With DFT (r2SCAN), we obtain for the (11-20) surface of La3AsS3 (space group R3c, no. 161) a surface energy per unit area of 0.9 J m⁻².
With DFT (r2SCAN), we obtain for the (111) surface of Heusler Ni2TiGa (space group Fm-3m) (no spin) a surface energy per unit area of 2.2 J m⁻².
Calculations on the (331) surface of AlWTi2 (space group Fm-3m, no. 225) with DFT (r2SCAN) yield a surface energy per unit area of 2.5 J m⁻².
With DFT (r2SCAN), we obtain for the (105) surface of Al3Fe5MnW2Ti (space group I-4m2, no. 119) (no spin) (remark: may be polar) a surface energy per unit area of 3.7 J m⁻².
With r2SCAN+rVV10, we obtain for the (011) surface of Cd2MgCaS4 (space group Pc, no. 7) a surface energy per unit area of 0.6 J m⁻².
With r2SCAN+rVV10, we obtain for the (121) surface of ReLa2O5 (space group I4/m, no. 87) a surface energy per unit area of 1.0 J m⁻².
Calculations on the (10-3) surface of Ga3Y14NaS12 (space group Cm, no. 8) with DFT (r2SCAN) yield a surface energy per unit area of 0.7 J m⁻².
With DFT (r2SCAN), we obtain for the (001) surface of ordered Ga0.5Al0.5N (space group P-4m2, no. 115) a surface energy per unit area of 3.4 J m⁻².
Calculations on the (411) surface of AlCu17P9 (space group I-4m2, no. 119) with DFT (r2SCAN) yield a surface energy per unit area of 0.8 J m⁻².
Calculations on the (015) surface of Cr2TiB4 (space group Immm, no. 71) with DFT (r2SCAN) yield a surface energy per unit area of 3.0 J m⁻².
Calculations on the (101) surface of chalcopyrite CdSiAs2 with r2SCAN+rVV10 yield a surface energy per unit area of 0.9 J m⁻².
Calculations on the (11-1) surface of NbCuO3 (space group C2/m, no. 12) with r2SCAN+U yield a surface energy per unit area of 0.5 J m⁻².
Calculations on the (001) surface of LaYSe3 (space group Cmcm) with r2SCAN+rVV10 yield a surface energy per unit area of 0.8 J m⁻².
With DFT (r2SCAN), we obtain for the (314) surface of TcMo3V4 (space group I4/mmm, no. 139) a surface energy per unit area of 3.2 J m⁻².
With r2SCAN+rVV10, we obtain for the (001) surface of cotunnite-type CaF2 a surface energy per unit area of 0.8 J m⁻². Measurements on CaF2 (fluorite, Fm-3m) find a surface energy of 0.45 J/m² (controlled cleavage).
Calculations on the (100) surface of AlZn2AgTe4 (space group P-42m, no. 111) with r2SCAN+rVV10 (remark: may be polar) yield a surface energy per unit area of 0.6 J m⁻².
With DFT (r2SCAN), we obtain for the (0001) surface of Hf8Ra3N12 (space group P-3m1, no. 164) a surface energy per unit area of 0.1 J m⁻².
With DFT (r2SCAN), we obtain for the (10-11) surface of Fe6WTa6 (space group R-3m, no. 166) a surface energy per unit area of 3.0 J m⁻².
With r2SCAN+rVV10, we obtain for the (010) surface of TcSnBe8Hg30Se40 (space group P1, no. 1) a surface energy per unit area of 0.5 J m⁻².
Calculations on the (110) surface of half-Heusler CoMnSb with DFT (r2SCAN) yield a surface energy per unit area of 1.4 J m⁻².
Calculations on the (1-11) surface of Mg5PtV12O36 (space group P-1) with DFT (r2SCAN) yield a surface energy per unit area of 0.8 J m⁻².
With DFT (r2SCAN), we obtain for the (210) surface of FeWSi (space group Pnma, no. 62) a surface energy per unit area of 2.0 J m⁻².
Calculations on the (001) surface of KB4CN3 (space group Cmcm, no. 63) with DFT (r2SCAN) (remark: may be polar) yield a surface energy per unit area of 0.6 J m⁻².
Calculations on the (102) surface of ordered Mg0.5Zn0.5O (space group I-42d, no. 122) with DFT (r2SCAN) yield a surface energy per unit area of 1.4 J m⁻².
Calculations on the (0001) surface of Cd2MgP2 (space group P-3m1, no. 164) with r2SCAN+rVV10 yield a surface energy per unit area of 0.7 J m⁻².
With DFT (r2SCAN), we obtain for the (102) surface of C11b NbSi2 a surface energy per unit area of 1.9 J m⁻².
Calculations on the (10-10) surface of Ba12Br5F19 (space group P-62m, no. 189) with DFT (r2SCAN) yield a surface energy per unit area of 0.5 J m⁻².
Calculations on the (010) surface of Ga6Y17GdO36 (space group Cm, no. 8) with DFT (r2SCAN) yield a surface energy per unit area of 2.1 J m⁻².
With DFT (r2SCAN), we obtain for the (001) surface of Sr3NaSiS3 (space group Pban, no. 50) a surface energy per unit area of 0.3 J m⁻².
Calculations on the (001) surface of Ag4FeIr3S8O32 (space group C2/m, no. 12) with DFT (r2SCAN) yield a surface energy per unit area of 0.4 J m⁻².
With DFT (r2SCAN), we obtain for the (111) surface of AlScMgCa2SiS8 (space group P2_1/m, no. 11) a surface energy per unit area of 0.7 J m⁻².
Calculations on the (11-22) surface of Th2InLa3N4 (space group P6_3/mmc, no. 194) with DFT (r2SCAN) yield a surface energy per unit area of 1.0 J m⁻².